Relaxed structures from a DFT study of a free-standing (101) film of 2 cation layers cut from rutile (P42/mnm) SnO2; bare

They can include metastable forms, forms that only their symmetry keeps from distorting, and reference structures, such as a clean host or a free molecule. Many lattices were held, and may come from another functional. Learned potentials proposed many of the starting structures, and made any amorphous part.

A film (8 O and 4 Sn atoms), relaxed in r2SCAN+rVV10:
12
Lattice="4.7479 0 0 0 5.7259 0 0 0 18.3" pbc="T T F"
O 3.858 1.503 7
O 3.264 4.366 7
Sn 2.6 0.26 7.896
Sn 4.522 3.123 7.896
O 1.462 2.008 8.479
O 0.912 4.871 8.48
O 3.286 0.493 9.821
O 3.836 3.356 9.821
Sn 2.148 2.241 10.404
Sn 0.227 5.104 10.404
O 0.89 0.999 11.3
O 1.485 3.862 11.3
